Computed values

an O vacancy with added F near the interface of amorphous SiO2 on amorphous InGaZnO4 (model 2), 3.2 Å into the amorphous InGaZnO4 from interface 1
functional: hybrid DFT (HSE06)
remark: one site in one model; a nearby site is lower; a lower state of another sort isn't counted; a lower structure may be missing; includes a wider rearrangement of the stack; not checked against measurements
binding energy of F relative to a free F atom (positive if bound), Fermi level at the VBM of amorphous InGaZnO₄: 4.24 eV
binding energy of F relative to a free F atom (positive if bound), Fermi level at midgap of amorphous InGaZnO₄: 5.55 eV